Calculated properties

[r2SCAN meta-GGA] NiO (R3̄m, #166), substitutional S impurity at the O site (S_O), 1 in 14: total spin magnetic moment of the cell = 0.000 μ_B, largest local spin magnetic moment μ_spin = 1.561 μ_B
[DFT (PBEsol)] Ni₇Ca₃Si₂ (C2/m, #12): a = 8.863 Å, unit-cell parameter b = 5.123 Å, lattice parameter c = 8.130 Å
[r2SCAN meta-GGA] Pd₂Ca₃ (P4/mbm, #127): a = 7.787 Å, lattice parameter c = 4.158 Å
[HSE06 hybrid DFT] NiSc₂Mg (110) surface (P4/mmm, #123), 6.8 Å film: average DOS within approximately ±0.2 eV of the Fermi level = 0.652 states/eV per atom
[HSEsol] FeRu4CoAl6 (Amm2) (remark: not the ground state): net magnetization = 0.31 μB per atom
[r2SCAN meta-GGA] Ag₃Au₂Y₃ (P31m, #157), neutral H interstitial (Hᵢ), 24-atom cell, from the pure elements: energy of formation = -0.28 eV
[r2SCAN meta-GGA] ZnNiRuSc (F4̄3m, #216), substitutional Hf impurity at the Sc site (Hf_Sc), 1 in 8: average DOS within approximately ±0.4 eV of the Fermi level = 0.593 states/eV per atom
[HSE06+D3] InSiS₃ (P3̄1m, #162), nanosheet, 3 layers: energy of cleavage = 0.21 J/m^2